Computed values

| Compound | System | Theory | Remark | 298 K reaction enthalpy [kJ/mol] |
|---|---|---|---|---|
| the gas-phase oxidative addition Ru(chd)(CO)2 + H2S → RuH(chd)(SH)(CO)2 | chd: 1,3-cyclohexadiene | PBE0-D3(BJ)//ωB97X-D3(BJ) | the same calculation in ωB97M-V missed its lab check on transition metals' reaction enthalpies; a species has a lower, rearranged form; the path may end in a higher isomer of the product | -73.0 |